clean GaAs(001)-β2(2×4), neutral O atom on As's site, surface cell area 2.55 nm² / r2SCAN+rVV10 (remark: includes a rearrangement of the surface) / mean bond distance from O in the top atomic layer to neighbouring host atoms: 1.97 Å